Simulation summary

| crystal | system | method | isotropic ¹⁴N hyperfine coupling a [MHz] | axial ¹⁴N hyperfine coupling b (A∥ = a + 2b) [MHz] | quadrupole coupling eQVzz/h of ¹⁴N [MHz] | net spin on the atom (in its Voronoi cell) [electrons] |
|---|---|---|---|---|---|---|
| aluminium nitride | Ca-for-Al substitution complexed with a Si-for-Al substitution (Ca_Al–Si_Al), charge +1, spin 1/2, about C1 symmetry, nucleus: N with 4 Al at 1.86 to 1.91 Å, 2.79 Å from the atom with the most spin | PBEsol on HSE06 geometries | 1.92 | 4.07 | -0.14 | 0.076 |